Computed values

formula	symmetry	system	functional	remark	result
Cu2Al5	-	(101) film, about 8 Å thick, with Pt for the outermost Cu	r2SCAN meta-GGA	-	electronic density of states near the Fermi level (within about 0.2 eV) 0.346 states/eV per atom
trigonal AlAu6La2	P-3m1, #164	(11-20) surface plane, slab thickness = 6.3 Å	HSE06 hybrid DFT	-	electronic density of states near the Fermi level (within about 0.2 eV) 0.387 states/eV per atom
monoclinic AuV	P2_1/m, #11	(010) surface plane, slab thickness = 6.9 Å	r2SCAN meta-GGA	-	electronic density of states near the Fermi level (within about 0.2 eV) 0.715 states/eV per atom
Ta4Mo3	C2/m	(100) surface, 15.2 Å film	vdW-DF3-opt1	-	electronic density of states near the Fermi level (within about 0.2 eV) 0.802 states/eV per atom
orthorhombic ZnAg6Au5	Immm, #71	(001) surface plane, slab thickness = 18.1 Å	r2SCAN+D4	doubtful	electronic density of states near the Fermi level (within about 0.2 eV) 0.285 states/eV per atom
trigonal InCuPd2	P3m1, #156	(11-20) surface plane, slab thickness = 8.7 Å	DFT (PBEsol)	-	electronic density of states near the Fermi level (within about 0.2 eV) 0.439 states/eV per atom
orthorhombic ordered Ta0.6Nb0.4C	Immm, #71	-	optPBE-vdW	-	electronic density of states near the Fermi level (within about 0.2 eV) 0.337 states/eV per atom
Al2NiSc	-	slab cut parallel to the (001) plane, approx. thickness 13 Å, Ga instead of the outermost Al	r2SCAN meta-GGA	doubtful: the average over energy may be far from the value at the Fermi level itself, and can even change the other way	electronic density of states near the Fermi level (within about 0.2 eV) 0.544 states/eV per atom
rhombohedral AuCo2Sc4	R-3m, #166	(0001) surface plane, slab thickness = 14.2 Å	r2SCAN meta-GGA	-	electronic density of states near the Fermi level (within about 0.2 eV) 0.609 states/eV per atom
tetragonal Mo3Ta2	P4/mmm, #123	(110) surface plane, slab thickness = 4.5 Å	DFT-LDA	doubtful	electronic density of states near the Fermi level (within about 0.2 eV) 1.437 states/eV per atom
monoclinic ordered Ba0.5Sr1.5Zn	C2/m, #12	(110) surface plane, slab thickness = 4.3 Å	HSEsol	-	electronic density of states near the Fermi level (within about 0.2 eV) 0.988 states/eV per atom
rhombohedral titanium	R-3m, #166	-	DFT (PBEsol)	-	electronic density of states near the Fermi level (within about 0.2 eV) 1.238 states/eV per atom; Fermi-surface average of vF 2.743 10⁵ m/s